Calculated properties

α-quartz SiO2(0001) bearing 9.7 geminal silanols/nm² in which 6.3 OH/nm² were exchanged for Cl, recoil ejection of SiCl2 from the surface, simulated at 0 K in a 1.44 nm² cell, one trajectory: SiCl2 (2 Si-O bonds to the surface, Si 3.86 Å below the highest atom) kicked as a whole along the outward normal with 27.9 eV, the departing fragment being the kicked atoms plus any ligands held on them, less any that have broken away by r2SCAN molecular dynamics => kinetic energy of the departing fragment along the normal (at 7.34 fs) 25.18 eV, kinetic energy of the departing fragment along the normal (at 14.81 fs) 20.86 eV, kinetic energy of the departing fragment along the normal (at 22.57 fs) 16.80 eV, kinetic energy of the departing fragment along the normal (at 32.3 fs) 12.51 eV, kinetic energy of the departing fragment along the normal (at 44.27 fs) 9.46 eV, kinetic energy of the departing fragment along the normal (at 54.77 fs) 9.38 eV